LDA predicts that rhombohedral Cu3TeS3Cl [R3m] has a me* of 0.34 mₑ.
r²SCAN predicts that orthorhombic Ta3N5 [Imm2] (+3% isotropic strain within the (001) plane) (remark: doubtful) has a me* of 1.41 mₑ.
LDA predicts that monoclinic Se3Cl2 [P21/c] (uniaxial strain ∥ [100]: -1.2%) (remark: doubtful) has a me* of 1.03 mₑ.
LDA gives orthorhombic Cd3ZnTe2Se2 [Cmm2] (uniaxial [010] strain of +1.5%, laterally clamped) a me* of 0.05 mₑ.
LDA predicts that monoclinic MnI2 [C2/m] (uniaxial strain ∥ [010]: -1.6%) (remark: doubtful) has a me* of 1.08 mₑ.
GFN1-xTB (tight binding) predicts that a 2D sheet of WMoS4 (biaxial strain ε∥ = +1%) has a me* of 0.48 mₑ.
optB88-vdW gives orthorhombic HfZr3O8 [Cmmm] (remark: doubtful) a me* of 0.86 mₑ.
vdW-DF gives orthorhombic BaPbZr2O6 [Pmm2] (+3% biaxial (001) strain at constant perpendicular cell length) (remark: doubtful) a me* of 0.74 mₑ.
r²SCAN predicts that TiSiO4 [P-3m1] has a me* of 1.29 mₑ.
rev-vdW-DF2 predicts that trigonal HfZr2S3Se3 [P3m1] (uniaxial strain ∥ [11-20]: -1.5%) has a me* of 0.45 mₑ.
mBJ gives kalsilite (KAlSiO4) [P63] a me* of 0.56 mₑ.
r²SCAN predicts that cubic Cs3As [Fm-3m] has a me* of 0.30 mₑ.
In experiments on CuAlS2 (I-42d), the electron mass is 0.12 m_e (single crystal, exciton reflectivity analysis). PBE gives chalcopyrite CuAlS2 a me* of 0.21 mₑ.
LDA gives rhombohedral TlGeI3 [R3m] (remark: doubtful: the gap is so narrow that the bands may be inverted) a me* of 0.14 mₑ.
rev-vdW-DF2 gives trigonal HfSSe [P3m1] a me* of 0.51 mₑ.
AM05 predicts that rhombohedral InAlPAs [R3m] (-1.5% isotropic strain within the (0001) plane) (remark: doubtful) has a me* of 0.08 mₑ.
BLYP gives LiBiO3 [R-3c] a me* of 0.55 mₑ.
GFN1-xTB (tight binding) gives a 2D sheet of Mo2SSe3 (biaxial strain ε∥ = +0.8%) a me* of 0.57 mₑ.
rev-vdW-DF2 gives monoclinic NiPS3 [C2/m] (+1% biaxial (001) strain at constant perpendicular cell length) (remark: doubtful) a me* of 1.26 mₑ.
r²SCAN predicts that orthorhombic TaNbO5 [Pmc21] has a me* of 0.76 mₑ.
PBEsol predicts that trigonal Ba3SrTaNbO9 [P3m1] has a me* of 0.84 mₑ.
PBEsol predicts that orthorhombic CdMnZnS3 [Imm2] (+1.5% isotropic strain within the (001) plane) has a me* of 0.30 mₑ.
As measured, unstrained SiC (4H, P63mc) has an electron mass of 0.36 m_e (conductivity). PBE+D3 predicts that 4H-SiC (+1.5% isotropic strain within the (0001) plane) has a me* of 0.34 mₑ.
r²SCAN gives monoclinic SnSiO4 [Cc] (uniaxial strain ∥ [100]: -0.5%) a me* of 0.75 mₑ.
GFN1-xTB (tight binding) predicts that a sheet of ZrSSe (-1.5% biaxial strain in its plane) (remark: doubtful) has a me* of 0.99 mₑ.
PBE predicts that orthorhombic ZrP2S6 [Fdd2] (+2.4% biaxial (100) strain at constant perpendicular cell length) (remark: doubtful: the k-points may have missed a band edge, or a crossing of bands) has a me* of 1.59 mₑ.
PBE gives Cd2ZnTe3 [Cm] (+1% uniaxial strain along [001], other dimensions held) a me* of 0.05 mₑ.
PBEsol gives monoclinic Ga2Al2PAs3 [Cm] (uniaxial strain ∥ [100]: -2%) a me* of 0.09 mₑ.
PBE+D3(BJ) predicts that orthorhombic Mg3ZnO4 [Pmmm] (sheared by +1.12% between the [001] and [100] axes) has a me* of 0.29 mₑ.
LAK gives Tl6SiGeF14 [Cmmm] (at 6 GPa) a me* of 0.48 mₑ.
PBE predicts that vacancy-ordered double perovskite Cs2TeCl6 [Fm-3m] has a me* of 0.74 mₑ.
PBEsol gives monoclinic HfZrO4 [Pc] (+1% biaxial (001) strain at constant perpendicular cell length) a me* of 2.04 mₑ.